Computed values

Crystal & Space group & Functional & Remark & Formation enthalpy [eV atom⁻¹] \\
\hline
ordered Si$_{0.5}$Ge$_{2.5}$N$_4$ & Cc, no. 9 & vdW-DF2 & doubtful: it includes the strain energy of another functional's geometry & -0.01 \\